{"compound": "substrate-free Hf₀.₅Zr₀.₅O₂ film 2 cation layers thick, cut parallel to the (211) plane of the antipolar Pbca crystal", "system": "clean slab, Hf and Zr on alternating planes, indexed to a 10.0 × 5.2 × 5.1 Å bulk cell", "method": "one-shot HSE06 on r2SCAN+rVV10 orbitals and geometries", "remark": "not checked against measurements; it may have no barrier to the lower form; only metastable", "surface energy (mean of both faces) [J/m2]": 1.19, "ΔE vs. bulk monoclinic (P21/c) [meV per cation]": 893.2}
{"compound": "a free-standing (101) film of 8 cation layers cut from monoclinic (P21/c) HfO2", "system": "bare", "method": "HSE06 on r2SCAN+rVV10 geometries", "remark": "not checked against measurements", "surface energy (mean of both faces) [J/m2]": 1.70, "ΔE vs. bulk monoclinic (P21/c) [meV per cation]": 541.7, "absolute vacuum-level difference between the two surfaces [eV]": 0.01}
{"compound": "isolated slab with 3 metal-atom layers built from bulk P21/c ZrO₂ in the (1̄11) orientation", "system": "4 O per face in a 44 Å² surface unit cell, each replaced with 2 F", "method": "one-shot HSE06 on r2SCAN+rVV10 orbitals and geometries", "remark": "not checked against measurements", "surface energy (mean of both faces, relative to the crystal and free HF and H2O at 0 K) [J/m2]": -1.05, "energy with respect to the bulk monoclinic (P21/c) phase and isolated HF and H₂O molecules at 0 K [meV per cation]": -484.1, "E(products) − E(reactants) per O replaced by 2 F when the clean slab reacts with HF and liberates H₂O [eV]": -1.451, "IP − IP_bare (each from the bulk valence band edge and averaged over both faces) [eV]": 2.53}
{"compound": "anatase TiO₂ (100) (bulk I41/amd, free-standing slab, 7 cation layers)", "system": "no adsorbates", "method": "r2SCAN+rVV10", "remark": "not checked against measurements", "surface energy (mean of both faces) [J/m2]": 1.00, "absolute vacuum-level difference between the two surfaces [eV]": 0.00}
{"compound": "freestanding Ga₂O₃ membrane with (100) faces and 6 cation layers, taken from the β polymorph (C2/m)", "system": "Miller indices referred to a 12.2 × 3.0 × 5.8 Å cell, under -2% biaxial strain, clean surfaces", "method": "one-shot HSE06 on r2SCAN+rVV10 orbitals and geometries", "remark": "not checked against measurements", "surface energy (mean of both faces, relative to the equally strained crystal) [J/m2]": 0.46, "energy relative to the bulk β (C2/m) phase without strain [meV per cation]": 98.9, "energy of the equally strained crystal that it was cut from relative to the bulk β (C2/m) phase without strain [meV per cation]": 17.8}